bare Cu(111) surface, Cl atom (bonded to 3 Cu of the surface) of reacted POCl3 (split into Cl2OP (on Cu) and Cl (on Cu)), coverage 1.14 per nm² by PBEsol ΔSCF on r2SCAN+rVV10 geometries (remark: not checked against measurements; other products may be lower) => core-level Cl 2p3/2 binding-energy shift (relative to Cl bonded to P in gaseous POCl3, after adding the adsorbate-free surface's work function) -3.88 eV
hydroxylated (0001) surface of α-Al2O3 with a bridging OH density of 15.3 nm⁻², Cl atom (bonded to Hf; accepting an H bond from O; one of 4 alike) of intact adsorbed HfCl4, coverage 0.73 per nm² by HSE06 ΔSCF on r2SCAN+rVV10 geometries (remark: not checked against measurements) => core-level Cl 2p3/2 binding-energy shift (relative to Cl bonded to Hf in gaseous HfCl4) -4.06 eV
bare RuAl(110), Cl atom (in Cl2Sn; bonded to Sn) of reacted SnCl4 (split into Cl2Sn (on Ru) and 2 × Cl (on Al and Ru)), coverage 1.00 per nm² by RPBE ΔSCF on r2SCAN+rVV10 geometries (remark: not checked against measurements; other products may be lower; a charge-transfer final state, so the main line may lie higher) => core-level Cl 2p3/2 binding-energy shift (relative to Cl bonded to Sn in gaseous SnCl4, after adding the adsorbate-free surface's work function) -3.53 eV
silanol-terminated SiO2 (α-cristobalite, (101) face) with 4.9 single ≡Si–OH sites per nm², Cl atom (in AlCl3HHfO2; bonded to Hf; accepting 2 H bonds from O) of the adsorbed product of the step Al-O-H* + HfCl4 → Al-O-HfCl3* + HCl (earlier: AlMe3 monomer binds at O-H and loses Me as CH4, then H2O replaces the grafted group's Me with OH, releasing CH4 (twice)), coverage 0.61 per nm² by PBEsol ΔSCF on r2SCAN+rVV10 geometries (remark: not checked against measurements; the product may have lower forms) => core-level Cl 2p3/2 binding-energy shift (relative to Cl bonded to Hf in gaseous HfCl4) -1.20 eV